[r2SCAN molecular dynamics] bare MgO(100) modified by 2:1 F-for-O replacement (11.4/nm²), recoil ejection of Mg from the surface, 15.9 eV primary knock-on atom Mg, 0.45 Å deeper than the outermost atom, 5 Mg–F bonds to the slab, directed along the normal toward vacuum, 1.41 nm² cell, 0 K, one simulation: force on magnesium directed back towards the surface at 44.31 fs = 1.80 eV/Å, force on magnesium directed back towards the surface at 53.59 fs = 1.33 eV/Å, force on magnesium directed back towards the surface at 66.15 fs = 0.75 eV/Å, force on magnesium directed back towards the surface at 80.01 fs = 0.61 eV/Å, force on magnesium directed back towards the surface at 92.56 fs = 0.51 eV/Å